We ran SevenNet-0+D3(BJ) (machine-learned potential) on Na3LiF4 [Pm-3m] and found that its enthalpy of mixing ΔH_mix from the Fm-3m end members LiF and NaF is 42.18 meV atom⁻¹. We ran MACE-MPA-0 (machine-learned potential) on the (010) facet of CrB-type NiZr (slab thickness = 14.8 Å) and found that its E_surf is 1.45 J/m². We ran DFT-PBE on the (10-10) facet of α-quartz O2Si (slab thickness = 15.9 Å) and found that its electron affinity (EA) is 4.95 eV. Experimentally, O2Si (phase not stated) has an electron affinity of 0.9 eV. We ran DFT-PBEsol on substitutional Te on the Cl site in lithium zinc chloride Li2ZnCl4 [I4_1/amd] (substituted fraction x = 1/16) (remark: doubtful) and found that its total magnetic moment per cell is 0.333 μ_B and its highest spin magnetic moment among all atomic sites is 0.119 μ_B. When the (010) facet of GeSiW [Cm] (slab thickness = 9.2 Å) is calculated with DFT-PBEsol, the avg. NN distance r_NN is 2.546 angstrom, the geometric slab thickness excluding atomic radii is 7.412 angstrom and the shortest interatomic distance d_min is 2.495 angstrom. When ordered Ba0.25Sr0.75S [Pm-3m] is calculated with DFT-PBE, the K_0 is 47 GPa. When SSeTeZn3 [P3m1] is calculated with DFT-PBEsol, the cell length a is 4.028 angstrom and the c-axis length is 9.870 angstrom. When the (110) facet of intermetallic MoNi4 [I4/m] (slab thickness = 4.1 Å) is calculated with DFT-PBE, the DOS within ~0.2 eV of E_F is 1.421 states/eV per atom. We ran optB88-vdW on neutral N on the Se site in H4N2SeZn [P2_1] (supercell size: 32 atoms) and found that its total magnetic moment per cell is 1 μ_B and its highest spin magnetic moment among all atomic sites is 0.819 μ_B. We ran DFT-r2SCAN on the (110) facet of ordered Ge0.25Si0.75 [Cmcm] (film thickness: 19.0 Å, termination: H) and found that its VBM depth below vacuum is 4.74 eV. We ran DFT (LDA) on a free-standing 2D crystal of Bi2GeTe4 [R-3m] (1-layer) and found that its electron affinity (EA) is 4.30 eV. We ran DFT-PBE on the (100) surface of La4N3H3 [P2/m] (12.0 Å film) (remark: doubtful: it includes the strain energy of another functional's geometry) and found that its E_surf is 0.67 J/m². We ran HSE06@PBE on the (11-20) facet of CdSSeZn [R3m] (slab thickness = 6.1 Å) and found that its electron affinity (EA) is 3.81 eV. When the (001) facet of intermetallic Hf2Cd [I4/mmm] (slab thickness = 6.9 Å) is calculated with r²SCAN+rVV10, the E_surf is 3.01 J/m². When KNaO3Te [P3] is calculated with MACE-MPA-0 (machine-learned potential), the formation energy per atom is -1.62 eV per atom. We ran LAK on ordered Mg0.5Cd0.5S [P3m1] and found that its V/N is 24.6 A^3/atom. When ordered W0.8Mo0.2C [Cm] is calculated with DFT-r2SCAN, the DOS within ~0.4 eV of E_F is 0.159 states/eV per atom. We ran DFT-PBEsol on substitutional B on the Si site (site 3 of 10) in Ge2Si5 [R3m] (substituted fraction x = 1/30) and found that its cell length a is 3.866 angstrom, its c-axis length is 66.19 angstrom, its doped-site bond distance d_avg, averaged over the 4 nearest neighbours is 2.079 angstrom and its change in cell volume per atom is -2.219 %. When the (110) facet of chalcopyrite AgGaS2 [I-42d] (slab thickness = 6.0 Å) is calculated with PBE+D3(BJ) (remark: doubtful: it includes the strain energy of another functional's geometry), the E_surf is 0.64 J/m². When the (100) facet of tungsten titanium oxide WTiO4 [Pmn2_1] (slab thickness = 7.1 Å) is calculated with DFT-r2SCAN, the work function Φ is 3.56 eV. When the (11-20) facet of sodium molybdenum oxide NaMoO2 [R-3m] (slab thickness = 8.5 Å) is calculated with DFT-PBEsol, the work function Φ is 2.44 eV. We ran DFT-PBE on Si substituting for Al (site 2 of 2) in Al2GaP3 [P3m1] (1 in 8) and found that its cell length a is 3.889 angstrom, its c-axis length is 9.453 angstrom, its doped-site bond distance d_avg, averaged over the 4 nearest neighbours is 2.317 angstrom and its change in cell volume per atom is -1.081 %. When a neutral Cu interstitial in Ga5AlN6 [Cm] (36-atom cell, from the pure elements) is calculated with DFT-PBE, the defect formation energy is 5.69 eV. We ran DFT-PBE on substitutional Ta on the Mo site in a sheet of ordered W0.5Mo0.5Te2 (doped with 25% tantalum) and found that its work function Φ is 4.63 eV.